Computed values

Al6BAs7 in R3m, Zn-for-Al substitution (site 2 of 6), on 1 of 24 sublattice sites by DFT (r2SCAN) (remark: doubtful: the moment doesn't fit the electron count, so bands are partly filled on this k-mesh) → net spin magnetization integrated over the cell 0.532 μ_B, maximum spin magnetic moment on a single atom 0.063 μ_B
Sc4CoNi3 in P4/mmm, Al-for-Ni substitution (site 2 of 2), on 1 of 12 sublattice sites by DFT (PBEsol) (remark: doubtful) → net spin magnetization integrated over the cell 1.19 μ_B
Cs3MgH5 in I4/mcm, Sb-for-Mg substitution, on 1 of 4 sublattice sites by DFT (r2SCAN) → net spin magnetization integrated over the cell 1.004 μ_B, maximum spin magnetic moment on a single atom 0.176 μ_B
NbVO5 in Pnma, Ru-for-vanadium substitution, on 1 of 4 sublattice sites by DFT (PBEsol) → net spin magnetization integrated over the cell 1 μ_B, maximum spin magnetic moment on a single atom 0.409 μ_B